r²SCAN gives a neutral Al vacancy in BeAl2O4 in Pnma (Al-rich) a defect formation enthalpy ΔHf of 12.83 eV.
HSE06 gives GeHfO₆Sr₂ in I4/m a total magnetic moment per atom of 0.00 μ_B/atom.
r²SCAN predicts that the (112) surface plane of CaCu₂Si₂ in I4/mmm has a work function Φ of 4.28 eV.
r²SCAN predicts that Pt2Zn in Pnma has a modulus of elasticity in shear of 69 GPa and a modulus of elasticity in tension of 188 GPa.
r²SCAN+U, at the ground state's structure gives CaCuLi₂N₄PSr in P2₁ an estimated energy separation from the Ce³⁺ 5d state to the conduction band minimum of 0.61 eV.
derived from HSE06, and from the study of self-trapping (r²SCAN, with the carrier's self-interaction removed), with any spin-orbit correction gives Hf2TiO6 in P21/c a calculated electron polaron level relative to the valence band maximum, with any spin-orbit correction to Eg of 3.08 eV.
r²SCAN+rVV10 gives AgAsBa₂S in P6₃/mmc a total magnetic moment per atom of 0.00 μ_B/atom.
r²SCAN+rVV10 gives the (110) surface of Li2AgAsS4 in I-4 a surface energy of 0.52 J/m^2.
DD-r²SCANH with spin-orbit coupling predicts that MgHfGe3O9 in P-1 has a difference between the lowest direct and fundamental band gaps (E_dir − Eg) in DD-r2SCANH of 0.00 eV.
r²SCAN gives CsGeO₂Sc₄Te₂ in P4/mmm a total magnetic moment per atom of 0.00 μ_B/atom.
r²SCAN gives the (211) surface plane of orthorhombic Ba₂In₂O₅ a surface energy of 1.03 J/m^2.
r²SCAN gives PbLa2O4 in Fd-3m an E_f of -2.85 eV atom⁻¹.
r²SCAN predicts that the (013) surface plane of Ge₂Si in Imma has a surface energy of 1.32 J/m^2.
r²SCAN+U gives CeF₆NaRb₂ in Fm-3m a modulus of elasticity in shear of 16 GPa and a modulus of elasticity in tension of 43 GPa.
HSE06 gives GeMoO₆Zn in Pbcn a calculated Eg of 3.37 eV.
r²SCAN gives Fe₃NbRhZr in R3m an average volume per atom of 14.8 Å³/atom.
r²SCAN gives Cs3Ti10O10N5 in C2/m an E_f of -2.56 eV atom⁻¹.
HSE06 gives LaO₄Ta in C2/c a total magnetic moment per atom of 0.00 μ_B/atom.
HSE06 gives C₁₂F₂₃I in P1 a calculated Eg of 4.95 eV.
r²SCAN gives CuDy₄Na₃O₃₂Pd₂₄ in Imm2 a crystal density of 8.39 g cm⁻³ and a formation energy with respect to competing phases of 22 meV/atom.
HSEsol gives Lu₁₅MoO₄₈W₈ in P1 a crystal density of 9.82 g cm⁻³ and a formation energy with respect to competing phases of 13 meV/atom.
HSE06 (on a learned potential's structures, which DFT didn't relax again where its forces were small, with any size correction from that potential's own relaxations, and in HSE06's lattice) gives O₃ScV in R-3 (ion: Cu, by: interstitial, directions: 1) a HSE06 diffusion barrier for interstitial copper along the most favourable path of 1.16 eV.
HSE06 predicts that AcRbTe₂ in R-3m has an E_f of -1.72 eV atom⁻¹.
r²SCAN gives S₃₈Ta₇V₁₂W in P3 (remark: the magnetic order is undecided) a highest magnetic moment on any atom of 1.55 μ_B, a magnetisation μ0M of 0.24 T, a spin polarization ratio at the Fermi energy (absolute value) of 92 % and an energetic preference for ferromagnetism over the lowest-lying alternative ordering of -1 meV per magnetic atom.